Computed values

When a-Si–C–N–H (51 at.% Si, 24 at.% C, 12 at.% N and 13 at.% H, mass density 2.488 g cm⁻³) is calculated with DFT (r2SCAN) (remark: a learned potential made the glass), the total dielectric constant (electronic + ionic) is 11.4. When a-B-Si (50 at.% Si, balance B, mass density 2.437 g cm⁻³) is calculated with r2SCAN+rVV10 (remark: a learned potential made the glass), the modulus of elasticity in tension is 173 GPa, the mean coordination number is 4.84, the mean bond length ⟨d⟩ is 2.041 angstrom, the formation energy E_f is 0.284 eV/atom and the hydrostatic pressure P is -1.8 GPa. When a-SiAlOxNy (Si:Al = 67:33, O:N = 62:38) is calculated with r2SCAN+rVV10 (remark: a learned potential made the glass), the density is 2.822 g/cm3, the modulus of elasticity in tension is 157 GPa, the cation coordination number (mean) is 4.11, the mean bond length ⟨d⟩ is 1.733 angstrom and the formation energy E_f is -2.24 eV/atom. When a-Si0.85Al0.15O1.925 is calculated with r2SCAN+rVV10 (remark: a learned potential made the glass), the density is 2.341 g/cm3, the modulus of elasticity in tension is 73.5 GPa, the cation coordination number (mean) is 4.02, the mean bond length ⟨d⟩ is 1.636 angstrom and the formation energy E_f is -2.98 eV/atom. We ran r2SCAN+rVV10 on a-AlHfSiOxNy (Al:Hf:Si = 38:33:29, O:N = 95:5) (remark: a learned potential made the glass) and found that its density is 5.206 g/cm3, its modulus of elasticity in tension is 114 GPa, its cation coordination number (mean) is 4.87, its mean bond length ⟨d⟩ is 1.888 angstrom and its formation energy E_f is -3.18 eV/atom. When amorphous Si50Al31B19 oxide is calculated with r2SCAN with HSE06's shift (remark: a learned potential made the glass), the calculated Tauc gap is 6.88 eV and the refractive index at 633 nm is 1.511. When a-Ti0.61La0.39O1.805 is calculated with r2SCAN with HSE06's shift (remark: a learned potential made the glass), the calculated Tauc gap is 4.30 eV and the refractive index at 633 nm is 2.223. We ran r2SCAN+rVV10 on a-Si0.86C0.14 (mass density 2.503 g cm⁻³) (remark: a learned potential made the glass) and found that its modulus of elasticity in tension is 139 GPa, its mean bond length ⟨d⟩ is 2.236 angstrom, its formation energy E_f is 0.266 eV/atom and its hydrostatic pressure P is -0.31 GPa. We ran DFT (r2SCAN) on a-AlOxNy (O:N = 50:50) (remark: a learned potential made the glass) and found that its total dielectric constant (electronic + ionic) is 9.54. We ran hybrid DFT (HSE06) on a-Al0.55Si0.36La0.09O1.68 (remark: a learned potential made the glass) and found that its calculated Eg (with band tails) is 5.56 eV. When a-Si–H (51 at.% Si and 49 at.% H, mass density 1.801 g cm⁻³) is calculated with r2SCAN with HSE06's shift (remark: a learned potential made the glass; this method failed a lab check: refractive index), the refractive index at 633 nm is 2.851. When a-As48Se52 is calculated with r2SCAN+rVV10 (remark: a learned potential made the glass), the density is 4.467 g/cm3, the modulus of elasticity in tension is 15.9 GPa, the mean coordination number is 2.49, the mean bond length ⟨d⟩ is 2.438 angstrom and the formation energy E_f is -0.0155 eV/atom. We ran r2SCAN+rVV10 on a-Ti0.72Bi0.28O1.86 (remark: a learned potential made the glass) and found that its density is 5.658 g/cm3, its modulus of elasticity in tension is 92.1 GPa, its cation coordination number (mean) is 5.80, its mean bond length ⟨d⟩ is 2.071 angstrom and its formation energy E_f is -2.83 eV/atom. We ran r2SCAN with HSE06's shift on amorphous Zn50In29Ga21 oxide (remark: a learned potential made the glass) and found that its refractive index at 633 nm is 2.054. When a-Zr0.36Ta0.3Ge0.22Te0.12O2.15 is calculated with DFT (r2SCAN) (remark: a learned potential made the glass), the total dielectric constant (electronic + ionic) is 17.3. When a-C0.58Si0.42 (mass density 2.236 g cm⁻³) is calculated with DFT (r2SCAN) (remark: a learned potential made the glass), the total dielectric constant (electronic + ionic) is 11.5. When a-Sn0.34Ga0.33Zn0.33O1.505 is calculated with r2SCAN+rVV10 (remark: a learned potential made the glass), the density is 5.964 g/cm3, the modulus of elasticity in tension is 108 GPa, the cation coordination number (mean) is 5.01, the mean bond length ⟨d⟩ is 1.995 angstrom and the formation energy E_f is -1.78 eV/atom. We ran r2SCAN with HSE06's shift on a-As5Ge9Sb5Se81 (remark: a learned potential made the glass; this method failed a lab check: Tauc gap, between like materials) and found that its calculated Tauc gap is 1.56 eV. We ran r2SCAN with HSE06's shift on amorphous Zr56Hf44 oxynitride with 23% N (remark: a learned potential made the glass) and found that its calculated Tauc gap is 3.75 eV and its refractive index at 633 nm is 2.315. We ran r2SCAN+rVV10 on a-Al0.47Hf0.29La0.24O1.645 (remark: a learned potential made the glass) and found that its density is 6.028 g/cm3, its modulus of elasticity in tension is 120 GPa, its cation coordination number (mean) is 5.63, its mean bond length ⟨d⟩ is 2.117 angstrom and its formation energy E_f is -3.52 eV/atom. When a-Lu0.37Hf0.34Ti0.29O1.815 is calculated with r2SCAN+rVV10 (remark: a learned potential made the glass), the density is 7.728 g/cm3, the modulus of elasticity in tension is 126 GPa, the cation coordination number (mean) is 5.98, the mean bond length ⟨d⟩ is 2.109 angstrom and the formation energy E_f is -3.64 eV/atom. When a-As5In14Se72Te9 is calculated with r2SCAN+rVV10 (remark: a learned potential made the glass), the density is 4.947 g/cm3, the modulus of elasticity in tension is 20.8 GPa, the mean coordination number is 2.73, the mean bond length ⟨d⟩ is 2.582 angstrom and the formation energy E_f is -0.150 eV/atom. We ran r2SCAN with HSE06's shift on a-Se57Si43 (remark: a learned potential made the glass) and found that its refractive index at 1550 nm is 2.308. When amorphous Co81P10B9 is calculated with DFT (r2SCAN) (remark: a learned potential made the glass), the density is 8.260 g/cm3, the mean coordination number is 12.2, the mean bond length ⟨d⟩ is 2.448 angstrom and the formation energy E_f is -0.0113 eV/atom.